CNAS (NbAl3Ca3Si2O14), (11-21) slab by DFT-r2SCAN => E_surf 1.2 J/m^2
Ga5Mn2Sc (I4/mmm, tetragonal), (101) slab by DFT-r2SCAN => E_surf 1.2 J/m^2
Zn5Se4S (R3m), (11-23) surface by DFT-r2SCAN => E_surf 0.6 J/m^2
SrSmCoO4 (I4mm), (001) surface, no spin by DFT-r2SCAN (remark: may be polar) => E_surf 1.1 J/m^2